Simulation summary

Task: estimate the r2SCAN meta-GGA result for orthorhombic Gd$_{3}$ScO$_{6}$ (space group Cmc2$_{1}$, no. 36).
Answer: density 7.23 g/cc, energy above the lowest-energy combination of other phases 58 meV/atom and cohesive energy per atom 7.02 eV per atom

Q: What does r2SCAN meta-GGA give for rhombohedral K$_{3}$Li$_{4}$Ba$_{4}$Zn$_{4}$GaF$_{24}$ (space group R3m, no. 160)?
A: The density is 4.71 g/cc, the energy above the lowest-energy combination of other phases is 36 meV/atom and the cohesive energy per atom is 4.40 eV per atom.

Q: What does vdW-DF-cx give for CdI2-type GeS$_{2}$?
A: The density is 3.88 g/cc and the energy above the lowest-energy combination of other phases is 60 meV/atom.
In experiments on GeS2 (phase not stated), the density is 3.01 g/cm³.

Task: estimate the r2SCAN meta-GGA result for rhombohedral Mg$_{2}$Zn(CN$_{2}$)$_{3}$ (space group R$\bar{3}$c, no. 167).
Answer: density 3.01 g/cc, energy above the lowest-energy combination of other phases 20 meV/atom and cohesive energy per atom 5.24 eV per atom

Q: What does HSEsol give for triclinic KCu$_{15}$InGa$_{8}$Al$_{7}$Te$_{32}$ (space group P1, no. 1)?
A: The density is 5.64 g/cc and the energy above the lowest-energy combination of other phases is 44 meV/atom.

Task: estimate the r2SCAN meta-GGA result for monoclinic ReSi$_{3}$P$_{3}$ (space group Pm, no. 6).
Answer: density 4.53 g/cc and cohesive energy per atom 4.66 eV per atom

Q: What does r2SCAN meta-GGA give for Cu23O12 (space group P-3m1)?
A: The density is 6.09 g/cc, the energy above the lowest-energy combination of other phases is 45 meV/atom, the cohesive energy per atom is 4.02 eV per atom and the electronic DOS g(E$_{F}$) is 0.34 per eV per atom.

Q: What does r2SCAN meta-GGA give for tetragonal SrRh (space group I4$_{1}$/amd, no. 141)?
A: The density is 5.80 g/cc, the energy above the lowest-energy combination of other phases is 7 meV/atom, the cohesive energy per atom is 3.84 eV per atom and the electronic DOS g(E$_{F}$) is 0.53 per eV per atom.

Task: estimate the r2SCANh result for triclinic Fe$_{6}$AlMoP$_{8}$Se$_{8}$ (space group P1, no. 1).
Answer: density 5.83 g/cc and energy above the lowest-energy combination of other phases 268 meV/atom

Q: What does r2SCAN meta-GGA give for tetragonal Pt$_{5}$SiSb (space group P4/mmm, no. 123)?
A: The density is 16.55 g/cc, the cohesive energy per atom is 5.53 eV per atom and the electronic DOS g(E$_{F}$) is 0.43 per eV per atom.

Task: estimate the r2SCAN+rVV10 result for trigonal CsRbNi$_{12}$In$_{14}$ (space group P$\bar{3}$m1, no. 164).
Answer: density 7.49 g/cc, energy above the lowest-energy combination of other phases 11 meV/atom, cohesive energy per atom 3.70 eV per atom and electronic DOS g(E$_{F}$) 0.43 per eV per atom

Q: What does r2SCAN meta-GGA give for orthorhombic Li$_{2}$Ba$_{2}$CdTe$_{2}$SeF$_{2}$ (space group Imm2, no. 44)?
A: The density is 5.02 g/cc, the energy above the lowest-energy combination of other phases is 82 meV/atom and the cohesive energy per atom is 3.91 eV per atom.

Q: What does r2SCAN+D4 give for Bi6Mo2O15 (space group C2)?
A: The density is 7.85 g/cc and the energy above the lowest-energy combination of other phases is 76 meV/atom.
Measurements on Bi6Mo2O15 (P2/c) find a density of 7.6 g/cm³ (single crystal).

Q: What does revTPSS give for tetragonal SrTiN$_{2}$ (space group P4/nmm, no. 129)?
A: The density is 4.67 g/cc.

Task: estimate the r2SCAN+rVV10 result for tetragonal Cu$_{2}$WTe$_{4}$ (space group I$\bar{4}$2m, no. 121).
Answer: density 7.01 g/cc, energy above the lowest-energy combination of other phases 34 meV/atom and cohesive energy per atom 3.87 eV per atom

Q: What does r2SCAN meta-GGA give for triclinic SrSnNb$_{4}$O$_{12}$ (space group P$\bar{1}$, no. 2)?
A: The density is 5.33 g/cc, the energy above the lowest-energy combination of other phases is 32 meV/atom and the cohesive energy per atom is 6.43 eV per atom.

Task: estimate the r2SCAN+U result for orthorhombic Cu$_{2}$Mn$_{2}$Mo$_{3}$O$_{12}$ (space group P2$_{1}$2$_{1}$2$_{1}$, no. 19).
Answer: density 4.72 g/cc

Task: estimate the r2SCAN+rVV10 result for orthorhombic Zn$_{2}$GaGeSiAs$_{5}$ (space group C222$_{1}$, no. 20).
Answer: density 5.13 g/cc, energy above the lowest-energy combination of other phases 4 meV/atom and cohesive energy per atom 3.33 eV per atom

Q: What does r2SCAN+U give for Fe2Mo3O12 (space group R-3)?
A: The density is 3.38 g/cc and the energy above the lowest-energy combination of other phases is -11 meV/atom.

Q: What does r2SCAN meta-GGA give for monoclinic UZr$_{3}$C$_{4}$ (space group P2/c, no. 13)?
A: The density is 8.51 g/cc, the energy above the lowest-energy combination of other phases is -1 meV/atom, the cohesive energy per atom is 7.46 eV per atom and the electronic DOS g(E$_{F}$) is 0.42 per eV per atom.

Task: estimate the r2SCAN meta-GGA result for TiCoIr6 (space group Fm-3m).
Answer: density 18.76 g/cc, energy above the lowest-energy combination of other phases 68 meV/atom and cohesive energy per atom 6.86 eV per atom

Task: estimate the r2SCAN meta-GGA result for orthorhombic MgAs (space group Pbca, no. 61).
Answer: density 3.67 g/cc, energy above the lowest-energy combination of other phases 106 meV/atom and cohesive energy per atom 2.86 eV per atom

Q: What does r2SCAN meta-GGA give for hexagonal Ti$_{4}$Hg$_{2}$SiC$_{2}$ (space group P6$_{3}$/mmc, no. 194)?
A: The density is 8.13 g/cc, the energy above the lowest-energy combination of other phases is 40 meV/atom, the cohesive energy per atom is 5.08 eV per atom and the electronic DOS g(E$_{F}$) is 0.34 per eV per atom.

Q: What does r2SCAN meta-GGA give for GaCrO3 (space group C2/m)?
A: The density is 5.35 g/cc, the energy above the lowest-energy combination of other phases is 6 meV/atom and the cohesive energy per atom is 5.22 eV per atom.